Computed values

According to PBE+U, LiCuAl₁₀O₁₆ [P2/m, No. 10] (remark: doubtful: it includes the strain energy of another functional's geometry) has an excess enthalpy over a mechanical mixture of Pmna LiAl₅O₈ and Pmna CuAl₅O₈ of 2.796 meV per atom.